Task: estimate the HSE06 result for ordered Ga₀.₆Al₀.₄P₀.₂As₀.₈ in Cm.
Answer: calculated lowest direct band-gap energy E_dir 2.041 eV

Task: estimate the r²SCAN result for Ca₂NF (001) in Fd3̄m (7.4 Å thin film).
Answer: calculated lowest direct band-gap energy E_dir 1.553 eV